Compound	Space group	Functional	Density of states within about 0.2 eV of the Fermi energy [states/eV per atom]
Au5Sc	P-62m	r²SCAN	0.489